Computed values

## cleavage of SiH3CH3* into SiH2CH3* + H* on a tetragonal MoSi2(112) slab terminated by Si and pre-covered by 4.0 PF3 per nm², surface cell area 1.24 nm²
r2SCAN+rVV10//rev-vdW-DF2 results
remark: the same calculation in rev-vdW-DF2 missed its lab check on clean surfaces' barriers; the layer has a lower arrangement that the search missed; the surface itself rearranges; counts from the reactant's rearranged layer; the top may be too high, as its layer is in a higher form than the reactant's; the search may have missed a lower arrangement of the layer; only an estimate, as no saddle converged; it binds differently on the clean surface
TS energy shift, covered minus clean surface, gas-referenced: 0.26 eV

## fluorinated rutile SnO2(110) slab with 4.7 singly coordinated and 4.7 bridge-bonded F atoms per nm² of surface, surface F atom (bonded to Mo of the adsorbate; 0.9 Å above the adsorbate-free surface's top heavy atom) beside reacted MoO2Cl2 (turned into Cl2FMoO2 (with F from the slab, on F and Sn)), coverage 0.78 × 10¹⁴ cm⁻²
PBEsol ΔSCF on r2SCAN+rVV10 geometries results
remark: its lab check passed, but had no case like this; other products may be lower
binding energy Eb of the fluorine 1s level with respect to the vacuum level of the surface without adsorbates (calibrated to one measured line): 690.71 eV

## beta-Ga2O3 in C2/m, Be on Ga's site next to Cl on O's site, charge +2, at a 4-fold site of Ga and a 3-fold site of O, C1 symmetry, atom: the defect's Cl, with 1 O, 1 Be and 1 Ga as neighbours
r²SCAN results
remark: the ground state's spin is unsure
largest eigenvalue of the on-site force-constant matrix (all other atoms held fixed): 22.0 eV/Å²
middle eigenvalue of the on-site force-constant matrix with all other atoms held fixed: 10.8 eV/Å²
on-site force constant along the softest direction (all other atoms fixed): 6.57 eV/Å²

## Co_3 cluster on the clean α-MoO3(010) surface, most stable three-dimensional or standing geometry
r2SCAN+rVV10 results
remark: may include a change of the surface itself; an atom lies within the surface
shortest Co-Co bond length in the cluster: 2.49 angstrom
shortest interatomic distance to O in the surface: 1.86 angstrom
qB(cluster): 2.81 e
ms of the cluster (Hirshfeld, net): 4.8 Bohr magnetons
cluster adhesion energy referenced to the unrelaxed gas-phase cluster in its supported shape (positive means bound): 7.57 eV

## cluster of 3 Re atoms on freestanding single-layer MoS2 with one S vacancy per 16 top-layer S sites, most stable flat-lying geometry
r2SCAN+rVV10 results
remark: the flat form isn't level
shortest Re-Re bond length in the cluster: 2.29 angstrom
shortest interatomic distance to S in the surface: 2.25 angstrom
qB(cluster): 0.84 e
ms of the cluster (Hirshfeld, net): 0.8 Bohr magnetons
cluster adhesion energy referenced to the unrelaxed gas-phase cluster in its supported shape (positive means bound): 7.74 eV

## initially unpassivated GaAs(110) with oxygen adsorbed to an areal density of 17.7 atoms/nm², reaction H2O(g) → O(surface) + H2(g), 1.35 nm² surface cell
RPA@PBEsol//r2SCAN+rVV10 results
remark: r2SCAN+rVV10 missed its lab check on metals; a rebuilt layer, which a real surface needn't reach
mean energy of reaction for building up this coverage from zero: 0.03 eV

## amorphous oxide of Ga and Zn in the atomic ratio 2:1, Ga atom (neighbours O at 1.84, 1.87 and 1.87 Å; H at 1.56 Å; nearest metal Zn at 3.08 Å; 1.56 Å from the defect) at an O vacancy holding one H (charge +1; as H on metal; the missing O was bonded to 2 Ga and 1 Zn; nearest metals Ga at 1.8 Å, Zn at 2.1 Å, Ga at 2.7 Å, Ga at 3.6 Å and Ga at 3.6 Å)
HSE06 ΔSCF on r2SCAN geometries results
remark: not checked against measurements; a learned potential made the glass; without the cell's charged background, about 0.2 eV higher per unit of positive charge
EB(Ga 2p) − ⟨EB(Ga 2p, defect-free film)⟩: -0.21 eV

## amorphous oxide of In and Ga in the atomic ratio 1:2, O atom (bonded to 3 Ga; 3.51 Å from the defect) at interstitial H (charge -1; as H on metal; nearest metals Ga at 1.5 Å, Ga at 2.5 Å, Ga at 3.0 Å, Ga at 3.1 Å and Ga at 3.3 Å)
HSE06 on r2SCAN geometries results
remark: such values missed their lab check; a learned potential made the glass; usually not the lowest form at this charge
¹⁷O NMR quadrupolar coupling parameter C_Q: 5.77 MHz